DFT results

With r2SCAN, we obtain for barium cobalt silver carbide (Ba2CoAgC) (P4/mmm, No. 123) (under an applied pressure of 6 GPa) a lattice parameter a of 5.642 angstrom, a c-axis length of 3.563 angstrom, a D_calc of 6.639 g/cm³, an average nearest-neighbor distance of 2.508 angstrom, a shortest Co–X distance (X in the first shell) of 1.782 angstrom and a distance from Co to its farthest first-shell neighbor of 1.782 angstrom.